DFT results

Calculations on polar orthorhombic (Pca21) ZrO2 with Be on 3.12% of the cation sites and compensating vacancies on 1.56% of the O sites ((111) film at +2% biaxial strain, one quasi-random Zr31BeO63 cell) with r²SCAN+rVV10 (remark: not checked against measurements) yield an a lattice parameter of 5.314 Å, a unit-cell dimension along the b axis of 5.120 Å and a c-axis lattice parameter of 5.098 Å.
With r²SCAN, we obtain for In-doped rocksalt Al0.83Sc0.17N with 8.33% of the cation sites substituted (stress-free, one quasi-random Al36Sc8In4N48 cell) (remark: not checked against measurements) an a lattice parameter of 4.192 Å.